[rev-vdW-DF2] adlayer of CoCp on Co/Si-terminated CoSi2(110), A = 1.21 nm² (remark: not checked against measurements; lies above a mixture of thinner and denser layers in rev-vdW-DF2): mean formation energy per adsorbate (4.1 per nm², against Co(s), CH4(g) and H2(g)) = 5.31 eV